With PBEsol on HSE06 geometries, we obtain for B_N in cubic BN (charge +3, spin 1/2, about C1 symmetry, nucleus: B with 2 N at 1.58 to 1.70 Å and 3 B at 1.67 to 1.87 Å, part of the defect and with the most spin) (remark: this charge is never the stable one) an isotropic hyperfine parameter a for ¹¹B of 26.4 MHz, a b(¹¹B) (A∥ = a + 2b) of 29.5 MHz, a C_Q(¹¹B) of 2.13 MHz and a N↑ − N↓ in the atom's Voronoi cell of 0.302 electrons.